At the r2SCAN level, La3InTe6 in P21212 shows a clamped-ion dielectric permittivity ε(∞) of 11.08.
According to HSE06, on the structure from r2SCAN, Gd2ZrO5 (gadolinium zirconium oxide) in C2/c has a clamped-ion dielectric permittivity ε(∞) of 4.07.
At the r2SCAN level, BiMg2VO6 in Pnma shows a clamped-ion dielectric permittivity ε(∞) of 3.77, a min ω_opt(Γ) of 37 cm-1, an ω_max(Γ) with LO–TO splitting of 977 cm-1 and an average frequency of the IR-active modes of 105 cm-1.
According to r2SCANh, Na2ZnGeO4 in Pc has a clamped-ion dielectric permittivity ε(∞) of 2.76, a min ω_opt(Γ) of 101 cm-1 and an ω_max(Γ) with LO–TO splitting of 813 cm-1.
At the r2SCAN level, Cu2SrGeSe4 in Ama2 shows a clamped-ion dielectric permittivity ε(∞) of 8.22, a min ω_opt(Γ) of 53 cm-1, an ω_max(Γ) with LO–TO splitting of 284 cm-1 and a Pekar factor 1/ε∞ − 1/ε_0 of 0.03979.
According to r2SCAN, SrGa2As2 (strontium gallium arsenide) in P2/m has a clamped-ion dielectric permittivity ε(∞) of 11.58, a min ω_opt(Γ) of 47 cm-1, an ω_max(Γ) with LO–TO splitting of 283 cm-1 and a maximum principal static relative permittivity of 18.6.
According to r2SCANh, LaMoO4 in P21/c has a clamped-ion dielectric permittivity ε(∞) of 5.49, a min ω_opt(Γ) of 67 cm-1 and an ω_max(Γ) with LO–TO splitting of 869 cm-1.
At the r2SCAN level, Ga2TeS2 in I4_1md shows a clamped-ion dielectric permittivity ε(∞) of 5.83, a min ω_opt(Γ) of 53 cm-1 and an ω_max(Γ) with LO–TO splitting of 383 cm-1.